{"compound": "TiNbRu2Co2", "space_group": "Imm2", "system": "+1.5% biaxial strain in the (010) plane", "method": "r2SCAN", "V/N [A^3/atom]": 13.9}